| Compound | Space group | Case | Functional | Remark | Result |
|---|---|---|---|---|---|
| rock-salt InSe | Fm-3m | (001) surface, 17.4 Å film | LDA | - | DOS within ~0.2 eV of EF 0.442 states/eV per atom |
| Ca3Pt6PdB2 | C2/m | - | PBEsol | - | DOS within ~0.4 eV of EF 0.265 states/eV per atom |
| α-Ga2O3 | R-3c | W substituting for Ga, 1 in 16 | r2SCAN+rVV10 | doubtful: it includes the strain energy of another functional's geometry | substitutional energy 3.15 eV |
| ordered Ga0.8Al0.2As0.8Sb0.2 | R3m, No. 160 | neutral V_{As} defect (site 2 of 4), 30-site supercell, all Δμ = 0 relative to the elemental phases | SOGGA | doubtful: it includes the strain energy of another functional's geometry | defect formation enthalpy ΔHf 3.79 eV |